Computed values

Calculations on the (110) surface of Au4Al3 (space group I4/mmm) (4.9 Å film) with r2SCAN meta-GGA yield a mean distance to the nearest neighbour of 2.611 Å, a distance between the film's outermost nuclei of 2.681 Å and a shortest distance between two atoms of 2.577 Å.
With HSE06 hybrid DFT, we obtain for the (010) surface plane of O$_{2}$S$_{2}$SnSr$_{2}$ (space group C2/m, #12) (t$_{film}$ = 5.7 Å) a mean distance to the nearest neighbour of 2.251 Å, a distance between the film's outermost nuclei of 4.848 Å and a shortest distance between two atoms of 1.904 Å.